Computed values

PtSe₂, free-standing 2D crystal, uniaxial strain of +1% in the sheet plane, transverse to the shortest primitive vector, no Poisson relaxation | DFT (PBEsol) | conduction band minimum below the vacuum level 4.4 eV
InSe, free-standing 2D crystal, biaxial in-plane strain ε = +3% | DFT-LDA | total energy per atom referenced to zero strain 10.31 meV per atom | avg. in-plane σ_2D (tension > 0) 0.980 N/m
Ag₂PdSn (Pm, no. 6), uniaxial strain ∥ [001]: -3%, transverse dimensions constant | DFT (PBEsol) | density of electronic states g(E) within roughly 0.2 eV on either side of the Fermi level 0.340 states/eV per atom | total energy per atom referenced to zero strain 8.804 meV per atom | longitudinal stress in uniaxial tension (+) or compression (−) -5.844 GPa
YAlN₂ (P4/mmm, no. 123) | r2SCAN meta-GGA | electron effective mass 0.13 m₀
TaZr2W4Al (P4/mmm) | MACE-MPA-0 (machine-learned potential) (remark: without LO-TO splitting) | maximum zone-center phonon frequency (no LO-TO splitting) 238 cm-1
ZnGa₂Se₄ (I4̄, no. 82), at the lattice parameters of CdGa₂Se₄ | PBE+U | hole effective mass m_h* harmonically averaged over directions 0.356 m₀
NaGe3 (Pm-3m) | DFT (PBEsol) (remark: doubtful) | avg. Fermi velocity v_F 7.335 10⁵ m/s
SnSiGe (Cm), +0.8% biaxial strain in the (100) plane | DFT (PBE) | total energy per atom referenced to zero strain 1.330 meV per atom | average in-plane normal stress (+ tensile, − compressive) 1.001 GPa